* Be2GeSiAsP3 (space group No. 1): r2SCAN meta-GGA hole mass (harmonic mean over directions) 0.274 m_e, shear modulus (Hill average) 70.15 GPa, Young's modulus (Hill average) 167.7 GPa, energy of mixing from Be2GeSiP4 and Be2GeSiAs4 in the I-4 structure 4.252 meV/atom, Poisson's ratio (Hill average) 0.195, longitudinal speed of sound in a polycrystal 7.404 km/s
* ordered Hf0.75Zr0.25Cl2 (space group No. 8): r2SCAN+D3(BJ) (remark: doubtful) hole mass (harmonic mean over directions) 0.608 m_e
* beryllium copper gallium selenide Be2CuGaSe4 (space group No. 121): TASK hole mass (harmonic mean over directions) 0.501 m_e
* gallium aluminum telluride GaAlTe3 (space group No. 9): r2SCAN meta-GGA hole mass (harmonic mean over directions) 0.357 m_e
* Cd2Mg2TeSe3 (space group No. 5): r2SCAN meta-GGA hole mass (harmonic mean over directions) 0.429 m_e, shear modulus (Hill average) 15.66 GPa, Young's modulus (Hill average) 42.29 GPa, energy of mixing from MgCdSe2 and MgCdTe2 in the I-42d structure 9.475 meV/atom, Poisson's ratio (Hill average) 0.350, longitudinal speed of sound in a polycrystal 3.864 km/s
* Mg2GeO4 (space group No. 227): revTPSS hole mass (harmonic mean over directions) 0.870 m_e
* CdMgZn4O6 (space group Cm): DFT (PBEsol) hole mass (harmonic mean over directions) 0.499 m_e, energy of mixing from CdZn5O6 and CdMg5O6 in the Cm structure -0.969 meV/atom
* KRhTe2 (space group P-3m1): DFT (PBEsol) hole mass (harmonic mean over directions) 0.594 m_e, shear modulus (Hill average) 25.44 GPa, Young's modulus (Hill average) 64.45 GPa, elastic constant C11 97.11 GPa, elastic constant C12 34.18 GPa
* tin oxide SnO2 (space group No. 164), 2D form, 1-layer slab: DFT-LDA (remark: doubtful) hole mass (harmonic mean over directions) 3.319 m_e
* In2Po5 (space group No. 12), 2D form, 2-layer: r2SCAN+D3(BJ) hole mass (harmonic mean over directions) 0.416 m_e
* CdZnCs4Sb2H2 (space group No. 6): r2SCAN meta-GGA (remark: doubtful) hole mass (harmonic mean over directions) 0.409 m_e
* CaBaB4F16 (space group No. 12): N12-SX (remark: doubtful) hole mass (harmonic mean over directions) 4.519 m_e